OFR2 gives the neutral point defect v_O (next to 1 V) in Mo2O10RuV (P4) (calculated in a cell of 28 atoms) (remark: doubtful) a spin polarization around the Fermi energy of 41.92 % and a net μ_spin per cell of 3.563 μ_B.